formula, symmetry, system, experimental value, theory, remark, result
Mo₆W₃Nb₂(1 1 0) surface, C2/m, thickness t = 8.8 Å, -, DFT (PBEsol), -, γ_surf 3.29 J m⁻²
Ta4SnC2P, -, "(11-20) film, about 8 Å thick (on the ordered crystal's own axes), with Al for the outermost Sn", -, HSE03, -, DOS within ~0.2 eV of EF 0.499 states/eV per atom
HgNaF₃(112̄0) surface, R3c, thickness t = 8.8 Å, -, hybrid DFT (HSE06), -, ionisation energy 8.34 eV
GaIn₃NAs₃, P1, "lead-on-gallium substitution (PbGa), 1/4 substitution", -, DFT (r2SCAN), -, DOS within ~0.4 eV of EF 0.108 states/eV per atom
Pd6SnTe2, I4mm, -, -, hybrid DFT (HSE06), -, DOS within ~0.2 eV of EF 0.320 states/eV per atom
NaBTiO₄, I4̄, -, -, DFT (PBEsol), -, bulk elastic modulus 60 GPa
Al₂Y₆N, Fm3̄m, -, -, PET-MAD-S 1.6 (machine-learned potential), -, E_f -0.67 eV per atom
CoNaF₃(1 0 0) surface, Pnma, thickness t = 5.6 Å, -, HSEsol, not the ground state, largest atomic spin magnetic moment 2.661 μ_B
La2PtCuGe4, Amm2, "(010) surface, 10.9 Å film", -, DFT (r2SCAN), -, γ_surf 1.17 J m⁻²
InAg₅Au₄(1 0 0) surface, C2/m, thickness t = 7.2 Å, -, SG4, -, work function 4.30 eV
V₂Mg₃O₈, Cmce, "arsenic-on-oxygen substitution (As_O) (site 1 of 3), 1/16 substitution", -, PBE0, -, theoretical energy gap between occupied and unoccupied states 1.691 eV; total magnetic moment per cell 1 μ_B; largest atomic spin magnetic moment 0.409 μ_B
UO₂F₂, R3̄m, "atomically thin sheet, 1-layer slab", -, SOGGA, doubtful, electron band mass 8.20 m₀
CoMo₅Fe, Amm2, -, -, EAM (force field), -, V/N 14.6 Å3/atom
Hf3VC4, Pm-3m, "neutral V vacancy, 32-atom cell, from the pure elements", -, hybrid DFT (HSE06), doubtful: it includes the strain energy of another functional's geometry, energy of formation 5.31 eV
NiCs₂Cl₅, I4mm, -, -, DFT (PBEsol), -, bulk elastic modulus 12 GPa
Sc2Te3, C2/c, "(010) surface, 12.2 Å film", -, hybrid DFT (HSE06), -, γ_surf 0.30 J m⁻²
Bi₃SbS₃Te₃, Cm, "iodine-on-sulfur substitution (IS) (next to 3 Bi), 1/9 substitution", -, rev-vdW-DF2, doubtful: it includes the strain energy of another functional's geometry, energy of substitution 0.15 eV
CrRbSe₂(112̄0) surface, R3̄m, thickness t = 7.6 Å, -, mBEEF, -, largest atomic spin magnetic moment 3.326 μ_B
TaW2Mo, Pmmm, "neutral W vacancy (next to 4 Ta and 4 W), 32-atom cell, from the pure elements", -, DFT (r2SCAN), -, energy of formation 4.01 eV
GaInSb₂, Pmn2₁, -, "Ga0.5In0.5Sb (alloy, F-43m): band gap = 0.43 eV", HSEsol, -, theoretical Eg (direct) 0.322 eV
Sn₂CaSrO₆, Pmn2₁, "fluorine-on-oxygen substitution (FO) (site 4 of 4), 1/24 substitution", -, SevenNet-l3i5 (machine-learned potential), -, energy of substitution -0.96 eV
SnIrBaGe(1 0 0) surface, P4/nmm, thickness t = 6.3 Å, -, r²SCAN+D3(BJ), doubtful, DOS within ~0.2 eV of EF 0.512 states/eV per atom
Al₄InAs₄Sb(112̄0) surface, R3m, thickness t = 6.2 Å, -, HISS, -, theoretical Eg (direct) 1.008 eV
Ga₅Co₆Fe(0 1 0) surface, Cmmm, thickness t = 12.1 Å, -, DFT (r2SCAN), doubtful, work function 4.64 eV